Simulation summary

Compound & Space group & System & Method & Remark & Result \\
\hline
Mo6Co & I4/mmm & - & DFT (r2SCAN) & - & magnetization M 0.43 Bohr magnetons per atom \\
Sc$_{4}$SeS$_{3}$ & Cmmm, orthorhombic & S-site Cl ($\mathrm{Cl_{S}}$) (site 1 of 2), 1 in every 12 substituted & SOGGA & - & near-Fermi-level density of states (DOS, window half-width ≈ 0.4 eV) 0.524 states/eV per atom \\
MnAuCs$_{2}$Br$_{6}$ & I4/mmm, tetragonal & neutral Au antisite on the Cs site ($\mathrm{Au_{Cs}}$), 30 atoms/cell & hybrid DFT (HSE06) & - & calculated widest DOS gap near the Fermi level E$_{F}$ 1.173 eV; calculated HOMO-LUMO energy gap ΔE$_{HL}$ 0.650 eV; net spin magnetic moment per cell 12 μB; largest on-site spin moment 4.126 μB \\
PtNiFe$_{6}$N$_{2}$ & Fm$\bar{3}$m, cubic & - & DFT (r2SCAN) & - & near-Fermi-level density of states (DOS, window half-width ≈ 0.4 eV) 0.723 states/eV per atom; near-E$_{F}$ spin polarization -76.28 %; modulus of rigidity (Hill average) 63.36 GPa; aggregate Young's modulus Y (VRH) 172.9 GPa; largest on-site spin moment 2.799 μB; mixing enthalpy with respect to Pm$\bar{3}$m Fe$_{3}$PtN and Pm$\bar{3}$m Fe$_{3}$NiN 4.763 meV atom⁻¹ \\
AgScSe$_{2}$ & P$\bar{3}$m1, trigonal & (10$\bar{1}$0)-oriented surface, film 16.7 angstroms in thickness & hybrid DFT (HSE06) & - & E$_{vac}$ − E$_{VBM}$ 5.94 eV \\
Pd$_{2}$Co & I4/mmm, tetragonal & (0 0 1)-oriented surface, film 5.5 angstroms in thickness & r2SCAN+rVV10 & - & near-Fermi-level density of states (DOS, window half-width ≈ 0.2 eV) 0.554 states/eV per atom; near-E$_{F}$ spin polarization -38.03 %; largest on-site spin moment 2.270 μB \\
SrY2F8 & C2/m & - & DFT (LDA) & - & effective mass of electrons 0.73 m_0 \\
Zr6MnInBi & P-6 & - & hybrid DFT (HSE06) & - & calculated electronic band gap 0.00 eV \\
Hf$_{3}$Ba$_{4}$S$_{10}$ & I4/mmm, tetragonal & Hf-site Bi ($\mathrm{Bi_{Hf}}$) (site 2 of 2), 1 in every 6 substituted & mBEEF & doubtful: the moment doesn't fit the electron count, so bands are partly filled on this k-mesh & net spin magnetic moment per cell 0.782 μB; largest on-site spin moment 0.062 μB \\
SnSr$_{2}$S$_{3}$ & C2/c, monoclinic & (0 0 1)-oriented surface, film 15.9 angstroms in thickness & PET-OMat-S (machine-learned potential) & - & E$_{surf}$ 0.39 J/m2 \\
Bi$_{2}$Ca$_{2}$Sr$_{2}$S & I4/mmm, tetragonal & (1 0 0)-oriented surface, film 10.3 angstroms in thickness & r2SCAN+SOC & doubtful: it includes the strain energy of another functional's geometry & E$_{surf}$ 0.55 J/m2 \\
alpha-tantalum hemicarbide & P$\bar{3}$m1, trigonal & Ta-site La ($\mathrm{La_{Ta}}$), 1 in every 18 substituted & DFT (r2SCAN) & - & a 3.147 Å; lattice parameter c 4.973 Å; average of the 3 shortest interatomic distances from the doping site 2.462 Å; ΔV$_{atom}$/V$_{atom}$ 3.003 % \\
InY$_{3}$La$_{12}$ & P4/mmm, tetragonal & neutral missing La atom ($\mathrm{v_{La}}$) (site 3 of 5), 32 atoms/cell & DFT (PBEsol) & - & near-Fermi-level density of states (DOS, window half-width ≈ 0.4 eV) 1.424 states/eV per atom \\
Au5Zn2Al2 & C2/m & (010) surface, 6.5 Å film & DFT (PBEsol) & - & E$_{surf}$ 0.93 J/m2 \\
Al$_{2}$AgCo & I$\bar{4}$m2, tetragonal & - & DFT (r2SCAN) & - & near-Fermi-level density of states (DOS, window half-width ≈ 0.2 eV) 0.372 states/eV per atom; average v$_{F}$ 5.161 10⁵ m/s \\
CaPb3Ge2O8 & C2 & - & DFT (PBEsol) & - & mean interatomic distance between calcium and its 6 nearest neighbouring atoms 2.409 Å; mean interatomic distance between lead and its 6 nearest neighbouring atoms 2.609 Å \\